Within DFT-HSE06, Al2 La1 Lu1 O6 in P4/mmm is found to have a calculated energy gap of 4.68 eV. Within DD-RSH-CAM, platinum diselenide (PtSe₂) in P2₁/c is found to have a calculated energy gap of 1.85 eV. Experimentally, PtSe2 (1T, P-3m1) has a band gap of 0.62 eV (film, bilayer, scanning tunneling spectroscopy). Al2 Hg5 in I4/mmm (at 2.5 GPa) was studied in DFT (LDA), where its calculated energy gap equals 0.00 eV. Within mBJ, Al6 Ba4 O12 Se1 in I-43m is found to have a calculated energy gap of 5.23 eV. Hf2PdP in Cmcm was studied in PBEsol+DMFT, where its calculated energy gap equals 0.00 eV. Ca2 Cd1 P1 Sb1 in Cmc2₁ (-1% uniaxial strain along [100]) was studied in GLLB-SC, where its calculated energy gap equals 1.47 eV. Within DFT-HSE06, Ba2CdSeO6 in Fm-3m (on the lattice of Ba2MgSeO6) is found to have a calculated energy gap of 2.30 eV. Within HSE06+D3, C20Cl14N4 in P-1 (at 3 GPa) is found to have a calculated energy gap of 2.03 eV.